| Compound | Case | Functional | Remark | Result |
|---|---|---|---|---|
| gaseous TiF3 | name: titanium trifluoride | CCSD(T)//ωB97X-D3(BJ) | a large triples correction | vertical ionization energy 9.76 eV |
| baddeleyite-type hafnium oxide | H-C pair (H_i–C_O), O site, CN = 3 (Hf), d_avg = 2.08 Å, M = 0 μB (q = +1), 1 μB (q = 0) | DD-r²SCAN | it has rearranged away from the named sites; a lower electronic state was found; one charge is never the lowest (negative U); the host also self-traps holes; such values missed their lab check | vertical emission energy if radiative (hole capture at charge 0) 1.08 eV |
| gas-phase dissociative ionization e⁻ + V(NEtMe)3 → V(NEtMe)2 + NEtMe⁺ (rearranged) + 2 e⁻ | - | r²SCAN-D4//ωB97X-D3(BJ) | not checked against measurements | thermochemical threshold energy at 0 K 8.49 eV |
| F on O's site in amorphous In2O3 | Fermi level at the conduction band minimum, against ½F2 and ½O2 | HISS | a learned potential made the glass; not checked against measurements; some sites trap no further electrons | standard deviation over sites of the formation energy (charge +1) 0.38 eV |